[DFT-r2SCAN] cubic Ga2Ti3N [#213]: permittivity at 633 nm (ε1) = 10, permittivity at 633 nm (ε2) = 17
[DFT-r2SCAN] Sr4In5Ge2 [P2/m]: permittivity at 633 nm (ε1) = -1.2, permittivity at 633 nm (ε2) = 15
[DFT-r2SCAN] Y4Rh7Sb6 [Im-3m]: permittivity at 633 nm (ε1) = -0.09, permittivity at 633 nm (ε2) = 20
[DFT-r2SCAN] CaAgAl3 [I4mm]: permittivity at 633 nm (ε1) = -0.08, permittivity at 633 nm (ε2) = 26
[DFT-r2SCAN] tetragonal Pt4PdRh4 [#139]: permittivity at 633 nm (ε1) = -26, permittivity at 633 nm (ε2) = 28
[DFT-r2SCAN] La2Pd3AlSi4 [P-4m2]: permittivity at 633 nm (ε1) = 2.5, permittivity at 633 nm (ε2) = 15
[DFT-r2SCAN] orthorhombic Au3RhLa4 [#25]: permittivity at 633 nm (ε1) = -4.4, permittivity at 633 nm (ε2) = 15
[DFT-r2SCAN] rhombohedral NbZr3N4 [#166]: permittivity at 633 nm (ε1) = -17, permittivity at 633 nm (ε2) = 3.4
[DFT-r2SCAN] Sc3Zn2Sn [Cmmm]: permittivity at 633 nm (ε1) = -0.43, permittivity at 633 nm (ε2) = 22
[DFT-r2SCAN] orthorhombic Fe3Mn5 [#65]: permittivity at 633 nm (ε1) = -1.6, permittivity at 633 nm (ε2) = 33
[DFT-r2SCAN] hexagonal PbCuHo [#194]: permittivity at 633 nm (ε1) = -4.5, permittivity at 633 nm (ε2) = 18
[r2SCAN+rVV10] Ag3Pt3Te8 [R-3m]: permittivity at 633 nm (ε1) = 4.0, permittivity at 633 nm (ε2) = 15
[DFT-r2SCAN] monoclinic Ga3Ag4Mg4 [#12]: permittivity at 633 nm (ε1) = -13, permittivity at 633 nm (ε2) = 32
[r2SCAN+rVV10] Y5SnTe4 [I4/m]: permittivity at 633 nm (ε1) = 6.0, permittivity at 633 nm (ε2) = 7.2
[DFT-r2SCAN] tetragonal Y4P3S [#139]: permittivity at 633 nm (ε1) = 7.9, permittivity at 633 nm (ε2) = 4.8
[DFT-r2SCAN] rhombohedral SnPt4Si [#166]: permittivity at 633 nm (ε1) = -9.3, permittivity at 633 nm (ε2) = 22